Pt(MeCp)Me3 adsorbed on GaN(0001), with OH on three in four of the top Ga atoms and H2O on the rest, coverage 0.95 per nm², intact by ωB97M-V//r²SCAN+rVV10 (remark: not checked against measurements; the slab has an unscreened polarization field; the surface is metastable, as it has a lower form) -> adsorbate binding energy Eb (more negative = stronger binding) -0.71 eV
NiSi₂ (Fm3̄m, cubic), vacancy-mediated Ga diffusion, on Si's site, paired with a vacancy of Si by RPBE on r²SCAN geometries (remark: not checked against measurements) -> solute–vacancy binding enthalpy at 0 K (positive when the pair is bound) -0.08 eV
polar o-phase (Pca21) ZrO₂ (001) film with 6 layers of metal ions and vacuum on both sides, polar axis c, 1×2 cell, with 2 × (OH⁻ added on the positive face and H⁺ added on the negative face), doped with 1 Be for Zr and 1 O vacancy per 53 Å² cell, dopants in the outermost cation layer at the polarization's positive face by r²SCAN on r²SCAN+rVV10 geometries (remark: not checked against measurements; includes a lasting rearrangement of the host; sensitive to the arrangement of H) -> E_vac offset change vs. undoped film (P+ face minus P− face) 0.20 eV
MFM capacitor at V = 0 (film: Pca21 HfO₂ (001), both electrodes: Pt (110)), 8 cation planes thick, fcc Pt strained to fit the film, abrupt single-domain model, polarization counted from cubic fluorite, polarized from bottom to top, with one O moved from the film's outermost layer into the electrode at the bottom interface, one per 79 Å², neutral cell by r²SCAN+rVV10 (remark: not checked against measurements; the electrode is strained by up to 6.2%; an electrode reconstructed; the defect may be spread over several sites) -> relaxed vacancy–Pt nearest-neighbor distance 1.88 Å, relaxed vacancy–O nearest-neighbor distance 2.41 Å, relaxed vacancy–Hf nearest-neighbor distance 2.24 Å, optimized distance between the moved O and the nearest Pt atom 2.00 Å